First-principles data

M06-SX predicts that monoclinic SnPbMg<sub>2</sub>Se<sub>4</sub> [P2/m] has a theoretical minimum direct band gap of 1.281 eV.
HSE06 gives a sheet of Sn2SeTe (+2.4% biaxial strain in its plane) a theoretical minimum direct band gap of 1.131 eV, a strain energy of 7.884 meV/atom and a mean in-plane stress (σ<sub>xx</sub> + σ<sub>yy</sub>)/2 (negative in compression) of 1.990 N/m.
r²SCAN gives CsLiTeBr4Cl2 [C2] (at 4 GPa) (remark: doubtful) a harmonic mean of the directional hole effective masses of 2.593 mₑ.
PET-OMat-S (machine-learned potential) gives monoclinic ordered Sn<sub>0.125</sub>Ge<sub>0.125</sub>Si<sub>0.75</sub> [C2] (C2 configuration) an energy relative to the ordered I-4 structure of -0.847 meV/atom.
r²SCAN gives Sc2O [P63mc] a volume of 16 Å³/atom.
PBEsol+DMFT gives tetragonal Cu<sub>5</sub>Co [P4/mmm] a largest long-lived d-shell local moment in the paramagnetic state of 1.068 μ_B, a maximum equal-time d-shell moment of 1.624 μ_B and a quasiparticle mass enhancement 1/Z of 2.688.
PET-OMat-S (machine-learned potential) gives tetragonal Ag<sub>4</sub>TiSc [P4/mmm] a polycrystalline shear modulus in the Voigt-Reuss-Hill approximation of 32.61 GPa, a VRH Young's modulus of 88.06 GPa, an elastic modulus C<sub>11</sub> of 112.9 GPa, an elastic modulus C<sub>12</sub> of 103.3 GPa, an elastic modulus C<sub>13</sub> of 71.74 GPa and an elastic modulus C<sub>33</sub> of 165.4 GPa.
r²SCAN+D3(BJ) predicts that C8H5ClN4 [P-1] has an average electron effective mass of 2.18 mₑ.